{"compound": "antipolar orthorhombic (Pbca) Hf0.5Zr0.5O2 with Mg on 3.12% of the cation sites, compensating vacancies on 1.56% of the O sites and uncompensated vacancies on 1.56% of the O sites", "system": "stress-free, one quasi-random Zr16Hf15MgO62 cell", "method": "HSE06 on r2SCAN+rVV10 geometries", "remark": "not checked against measurements", "highest occupied level relative to that of the polar Pca2_1 phase, aligned at the anions [eV]": 0.05, "conduction band minimum relative to that of the polar Pca21 phase (aligned at the anions) [eV]": 0.05}
{"compound": "non-polar orthorhombic (Pbcn) HfO2 with Ho on 6.25% of the cation sites and compensating vacancies on 1.56% of the O sites", "system": "stress-free, one quasi-random Hf30Ho2O63 cell", "method": "HSE06 on r2SCAN+rVV10 geometries", "remark": "not checked against measurements; 4f levels left out", "highest occupied level relative to that of the polar Pca2_1 phase, aligned at the anions [eV]": -0.30, "conduction band minimum relative to that of the polar Pca21 phase (aligned at the anions) [eV]": -0.22}
{"compound": "antipolar orthorhombic (Pbca) ZrO2 with Al on 6.25% of the cation sites and compensating vacancies on 1.56% of the O sites, with the dopants filling adjacent cation planes in turn, normal to the polar phase's b axis", "system": "stress-free, Zr30Al2O63 cell", "method": "HSE06 on r2SCAN+rVV10 geometries", "remark": "not checked against measurements", "highest occupied level relative to that of the polar Pca2_1 phase, aligned at the anions [eV]": -0.05, "conduction band minimum relative to that of the polar Pca21 phase (aligned at the anions) [eV]": -0.09}
{"compound": "P21/c Hf0.5Zr0.5O2 with 6.25% of the cations replaced by Ga and 6.25% by P", "system": "cell and ions relaxed to zero stress, single Hf14Zr14Ga2P2O64 SQS cell", "method": "HSE06 on r2SCAN+rVV10 geometries", "remark": "not checked against measurements", "highest occupied level relative to that of the polar Pca2_1 phase, aligned at the anions [eV]": 0.06, "conduction band minimum relative to that of the polar Pca21 phase (aligned at the anions) [eV]": -0.09}
{"compound": "antipolar orthorhombic (Pbca) HfO2 with Sc on 6.25% of the cation sites and P on 6.25% of the cation sites", "system": "stress-free, one quasi-random Hf28Sc2P2O64 cell", "method": "HSE06 on r2SCAN+rVV10 geometries", "remark": "not checked against measurements", "highest occupied level relative to that of the polar Pca2_1 phase, aligned at the anions [eV]": 0.20, "conduction band minimum relative to that of the polar Pca21 phase (aligned at the anions) [eV]": -0.28}
{"compound": "tetragonal (P42/nmc) Hf0.75Zr0.25O2 with uncompensated vacancies on 6.25% of the O sites", "system": "stress-free, one quasi-random Hf24Zr8O60 cell", "method": "HSE06 on r2SCAN+rVV10 geometries", "remark": "not checked against measurements", "highest occupied level relative to that of the polar Pca2_1 phase, aligned at the anions [eV]": 0.01, "conduction band minimum relative to that of the polar Pca21 phase (aligned at the anions) [eV]": -0.22}
{"compound": "monoclinic (P21/c) HfO2 with Al on 6.25% of the cation sites and V on 6.25% of the cation sites", "system": "stress-free, one quasi-random Hf28Al2V2O64 cell", "method": "HSE06 on r2SCAN+rVV10 geometries", "remark": "not checked against measurements", "highest occupied level relative to that of the polar Pca2_1 phase, aligned at the anions [eV]": 0.11, "conduction band minimum relative to that of the polar Pca21 phase (aligned at the anions) [eV]": 0.05}
{"compound": "P42/nmc tetragonal Hf0.75Zr0.25O2, Ba on 3.12% of cation sites, compensating O vacancies on 1.56% of O sites", "system": "cell and ions relaxed to zero stress, single Hf23Zr8BaO63 SQS cell", "method": "HSE06 on r2SCAN+rVV10 geometries", "remark": "not checked against measurements; the tetragonal cell is distorted, and is tetragonal only on average", "highest occupied level relative to that of the polar Pca2_1 phase, aligned at the anions [eV]": -0.03, "conduction band minimum relative to that of the polar Pca21 phase (aligned at the anions) [eV]": 0.30}
{"compound": "tetragonal P42/nmc HfO2 with Y and P substituting 3.12% and 3.12% of the cations, respectively", "system": "cell and ions relaxed to zero stress, single Hf30YPO64 SQS cell", "method": "HSE06 on r2SCAN+rVV10 geometries", "remark": "not checked against measurements", "highest occupied level relative to that of the polar Pca2_1 phase, aligned at the anions [eV]": -0.26, "conduction band minimum relative to that of the polar Pca21 phase (aligned at the anions) [eV]": 0.11}
{"compound": "monoclinic (P21/c) ZrO2 with Na on 6.25% of the cation sites and compensating vacancies on 4.69% of the O sites", "system": "stress-free, one quasi-random Zr30Na2O61 cell", "method": "HSE06 on r2SCAN+rVV10 geometries", "remark": "not checked against measurements", "highest occupied level relative to that of the polar Pca2_1 phase, aligned at the anions [eV]": 0.02, "conduction band minimum relative to that of the polar Pca21 phase (aligned at the anions) [eV]": -0.03}
{"compound": "tetragonal (P42/nmc) HfO2 with Y on 12.5% of the cation sites and compensating vacancies on 3.12% of the O sites, with the dopants filling adjacent cation planes in turn, normal to the polar phase's c axis", "system": "stress-free, Hf28Y4O62 cell", "method": "HSE06 on r2SCAN+rVV10 geometries", "remark": "not checked against measurements; a more distorted form of the stress-free polar phase is lower; the tetragonal cell is distorted, and is tetragonal only on average", "highest occupied level relative to that of the polar Pca2_1 phase, aligned at the anions [eV]": -0.10, "conduction band minimum relative to that of the polar Pca21 phase (aligned at the anions) [eV]": 0.87}
{"compound": "tetragonal P42/nmc ZrO2 with Zn and W substituting 6.25% and 6.25% of the cations, respectively", "system": "cell and ions relaxed to zero stress, single Zr28Zn2W2O64 SQS cell", "method": "HSE06 on r2SCAN+rVV10 geometries", "remark": "not checked against measurements", "highest occupied level relative to that of the polar Pca2_1 phase, aligned at the anions [eV]": -0.15, "conduction band minimum relative to that of the polar Pca21 phase (aligned at the anions) [eV]": 0.15}